Simulation summary

Crystal; Space group; Theory; Result
CaV2O(PO4)2; Pnma; r2SCAN+U; "average QTAIM atomic volume of Ca 12.4 Å^3; average QTAIM atomic volume of V 8.3 Å^3; average QTAIM atomic volume of P 2.7 Å^3; average QTAIM atomic volume of O 14.9 Å^3"
ZrPdAl5; P4/mmm; r2SCAN; "average QTAIM atomic volume of Zr 16.3 Å^3; average QTAIM atomic volume of Pd 33.1 Å^3; average QTAIM atomic volume of Al 14.1 Å^3"